Computed values

(001)-oriented NbW surface in P4/nmm, 19.4 Å slab by r²SCAN → mean distance to the nearest neighbour 2.764 Å, distance between the film's outermost nuclei 17.64 Å, shortest distance between two atoms 2.731 Å
(10$\bar{1}$0)-oriented W$_{6}$Ag surface in R$\bar{3}$, 3.4 Å slab by r²SCAN → mean distance to the nearest neighbour 2.544 Å, distance between the film's outermost nuclei 2.968 Å, shortest distance between two atoms 2.510 Å
(010)-oriented FeRhS$_{4}$ surface in P2$_{1}$/c, 8.2 Å slab by PBEsol → mean distance to the nearest neighbour 2.183 Å, distance between the film's outermost nuclei 6.726 Å, shortest distance between two atoms 2.099 Å
Pt2B in Fddd, (010) surface, 6.4 Å film by r²SCAN → mean distance to the nearest neighbour 2.123 Å, distance between the film's outermost nuclei 4.684 Å, shortest distance between two atoms 2.070 Å
CsPbI3 in Cmcm, (100) surface, 9.4 Å film by HSE06 → mean distance to the nearest neighbour 3.214 Å, distance between the film's outermost nuclei 7.683 Å, shortest distance between two atoms 2.978 Å
(11$\bar{2}$0)-oriented BaSrSbI surface in R3m, 9.8 Å slab by HSE06 → mean distance to the nearest neighbour 3.284 Å, distance between the film's outermost nuclei 7.653 Å, shortest distance between two atoms 3.183 Å
(100)-oriented Y$_{2}$Co$_{2}$Ga surface in Cmmm, 3.7 Å slab by PBEsol → mean distance to the nearest neighbour 2.352 Å, distance between the film's outermost nuclei 2.223 Å, shortest distance between two atoms 2.169 Å
(100)-oriented Ca$_{3}$Mg$_{2}$Ga surface in Cmmm, 8.0 Å slab by r²SCAN → mean distance to the nearest neighbour 3.198 Å, distance between the film's outermost nuclei 5.785 Å, shortest distance between two atoms 3.078 Å
(010)-oriented Cs$_{2}$TlAs surface in P2$_{1}$/m, 7.5 Å slab by HSE06 → mean distance to the nearest neighbour 3.206 Å, distance between the film's outermost nuclei 5.612 Å, shortest distance between two atoms 2.693 Å
LaTi2Ga4 in I4/mmm, (100) surface, 6.8 Å film by r²SCAN → mean distance to the nearest neighbour 2.712 Å, distance between the film's outermost nuclei 5.772 Å, shortest distance between two atoms 2.615 Å
Zr3Te in P4/mmm, (110) surface, 5.2 Å film by r²SCAN → mean distance to the nearest neighbour 2.944 Å, distance between the film's outermost nuclei 3.592 Å, shortest distance between two atoms 2.895 Å
(001)-oriented IrPTe surface in P2$_{1}$3, 15.1 Å slab by HSE06 → mean distance to the nearest neighbour 2.402 Å, distance between the film's outermost nuclei 13.65 Å, shortest distance between two atoms 2.276 Å